LDA (VWN) predicts that GaZr3C in Pm-3m has an electronic DOS in a window of about ±0.2 eV centered on the Fermi energy of 0.488 states/eV per atom. r²SCAN predicts that YHf4Ni5 in P4/mmm has a volume per atom of 16.4 Å^3/atom.